DFT results

Compound, Symmetry, System, Method, Remark, Result, expt.
monoclinic K4PdPtS4, "Cm, #8", -, r2SCAN, -, mean electronic dielectric constant ε_∞ 4.955; n_∞ (orientational average) 2.226, -
tetragonal BaTiSe3, "P4mm, #99", -, r²SCAN+D3(BJ), -, ΔE_f -1.69 eV atom⁻¹, -
cubic Ti2NbPt, "Fm-3m, #225", -, SevenNet-0 (machine-learned potential), -, volume per atom 16.3 Å^3/atom, -
tetragonal ordered Sn0.5Si0.5O2, "I-4, #82", -, DSH, -, calculated electronic band gap 7.75 eV, -
B4 MgSe, -, (10-10)-plane biaxial strain: -1.5%, PET-OMat-S (machine-learned potential), -, lowest zone-center optical phonon frequency (negative if imaginary) 56.59 cm-1, -
orthorhombic Ba2Au2SnSbGe4, "Amm2, #38", -, r2SCAN, -, ΔE_f -0.48 eV atom⁻¹, -
hexagonal Nb2MoAlC2, "P63mc, #186", -, r2SCAN, -, ab-plane electron-phonon resistivity at 300 K 53.05 μΩ cm; phonon-limited resistivity along the c axis at 300 K 127.2 μΩ cm; dimensionless electron–phonon coupling λ_el-ph 0.585; average distance an electron travels between collisions at 300 K 3.037 nm, -
orthorhombic ordered BaPdSi0.5Ge2.5, "Amm2, #38", applied [010]–[100] shear of +3.6%, r2SCAN, -, D(E) averaged from about 0.2 eV below to about 0.2 eV above E_F 0.351 states/eV per atom; shear component of the stress tensor 0.958 GPa, -
orthorhombic AlAsO4, "Cmmm, #65", -, BLYP, -, calculated electronic band gap 1.73 eV, -
Zr2RuZn, P4/mmm, -, PBEsol, -, K_0 149 GPa, -
orthorhombic SnGe2N4, "Imma, #74", (010)-plane biaxial strain: +1%, PET-OMat-S (machine-learned potential), -, Tr(κ_L)/3 at 300 K 18.00 W/mK; directionally averaged lattice thermal conductivity at 300 K without isotope scattering 18.72 W/mK, -
orthorhombic Y2Sc, "Cmcm, #63", -, r2SCAN, -, ρ(300 K) 88.9 μΩ cm, -
orthorhombic Cu2GeS2Te, "Imm2, #44", +2% axial strain along [010] at fixed cross-section, PBEsol, -, energy difference ΔE with respect to the unstrained lattice 3.186 meV atom⁻¹; stress along the uniaxial loading direction (positive for tension) 2.469 GPa, -
cubic TeF6, "Im-3m, #229", external pressure of 8 GPa, HSE06+D3, -, lattice constant a 5.814 Å; theoretical density 4.082 g/cm³; mean nearest-neighbour distance 1.807 Å; ⟨d⟩ from the Te site to its 6 NNs 1.807 Å, "TeF6 (phase not stated) at ambient pressure: density 4.006 g/cm³ (82 K, solidified gas)"
rhombohedral CsNa2Sb, "R-3m, #166", -, SCAN0, -, calculated electronic band gap 1.63 eV, -
Cs2BiOF5, I4mm, -, DD-RSH-CAM+SOC, -, calculated electronic band gap 7.39 eV, -
fluorite-type PtGa2, "Fm-3m, #225", -, rVV10, -, D(E) averaged from about 0.2 eV below to about 0.2 eV above E_F 0.467 states/eV per atom; Fermi velocity averaged over the Fermi surface 8.721 10⁵ m/s, -
tetragonal CuGa2AsSe2, "I-4m2, #119", -, HISS, -, calculated minimum direct band gap 1.339 eV, -
tetragonal SrFe2SiP, "I4mm, #107", cell parameters taken from CaFe2SiP, r2SCAN, -, D(E) averaged from about 0.2 eV below to about 0.2 eV above E_F 0.635 states/eV per atom, -
tetragonal Ca3STe2, "I4/mmm, #139", -, PBEsol, without LO-TO splitting, highest-frequency Γ mode without LO–TO splitting 250 cm-1, -
orthorhombic Mn2ZnGaGe2, "Cmcm, #63", -, PBEsol, -, D(E) averaged from about 0.4 eV below to about 0.4 eV above E_F 0.395 states/eV per atom; spin polarization near E_F -22.34 %; Voigt–Reuss–Hill shear modulus 71.37 GPa; VRH-averaged elastic modulus E 181.1 GPa; max. Γ phonon freq. (computed cell) 297.0 cm-1; maximum spin magnetic moment on a single atom 2.028 μ_B, -
orthorhombic Nb2VMn3Al6, "Imm2, #44", -, PBEsol, doubtful: the gap is so narrow that the bands may be inverted, CBM effective mass 0.57 mₑ, -
monoclinic PbCdSn2Se4, "P2/m, #10", -0.75% [100] uniaxial strain, HISS, -, energy difference ΔE with respect to the unstrained lattice 0.276 meV atom⁻¹; stress along the uniaxial loading direction (positive for tension) -0.439 GPa, -
Zr3TiO8, P-43m, +0.8% biaxial strain in the (001) plane, r2SCAN, without LO-TO splitting, highest-frequency Γ mode without LO–TO splitting 737 cm-1, -